Compound; Case; Method; Remark; Shortest bond from adsorbate Ru to surface Ru [Å]; Shortest bond from adsorbate Cl to surface Ru [Å]; Ru-C bond length within the adsorbate [Å]; C-O bond length within the adsorbate [Å]; Longest Ru-Cl bond length within the adsorbate [Å]
RuCl2(CO) on the (0001) surface of ruthenium precovered with 9.8 oxygen atoms per nm²; 1.02 nm² cell; rev-vdW-DF2; the layer rearranges into a higher form than its reference, and a lower one may exist; 2.50; 2.43; 1.85; 1.15; 2.36